First-principles data

Task: estimate the r2SCAN+rVV10 result for methoxo(methyl)bis(methylcyclopentadienyl)hafnium adsorbed on a full inhibitor layer of pyridine (bound by pyridine → C5H4N* + ½ H2; 4.7 per nm²) on bare Cu(111) surface (cell footprint 1.48 nm²).
Answer: shortest distance from the molecule's Hf to an inhibitor's H 3.32 Å, precursor Hf height relative to the top of the undisturbed layer (highest heavy atom) 3.8 Å and q_Bader of the adsorbed molecule -0.01 e

Task: estimate the r2SCAN+rVV10 result for tetrakis(dimethylamido)hafnium adsorbed on a full inhibitor layer of butanethiol (bound by BuSH → C4H9* + S* + ½ H2; 2.7 per nm²) on bare W(110) surface (cell footprint 1.48 nm²).
Answer: shortest distance from the molecule's Hf to an inhibitor's H 3.25 Å, precursor Hf height relative to the top of the undisturbed layer (highest heavy atom) 2.2 Å and q_Bader of the adsorbed molecule 0.01 e